DFT results

Within DFT-PBEsol, SrAgSeCl [P4/nmm] (on the lattice of SrAgTeCl) (remark: doubtful) is found to have a mean electronic relative permittivity of 6.500 and a long-wavelength refractive index (mean over directions) of 2.550.